DFT results

compound	case	method	remark	C_Q(¹⁷O) [MHz]
amorphous InGaZnO4	O atom (bonded to 3 Ga; 2.57 Å from the defect) at an O vacancy holding two H (charge 0; as two H on metals; the missing O was bonded to 1 In, 1 Ga and 1 Zn; nearest metals Ga at 1.8 Å, Zn at 2.2 Å, In at 2.3 Å, Zn at 2.8 Å and Ga at 3.6 Å)	HSE06 on r2SCAN geometries	such values missed their lab check; a learned potential made the glass; includes a lasting rearrangement of the glass	5.78